Computed values

At the DFT (PBE) level, Li3LaCSe (No. 156) shows an elastic Debye temperature of 388.1 K.